DFT results

NiAs-type NiBi (space group P63/mmc)
functional: PBEsol+SOC
plasma energy: 5.7 eV
root mean square Fermi speed: 0.57 ×10⁶ m/s
coupling weighted logarithmic mean phonon energy: 12 meV
coupling weighted root mean square phonon energy: 14 meV
lambda times mean square phonon energy: 73 meV²
phonon energy below which half of lambda lies: 12 meV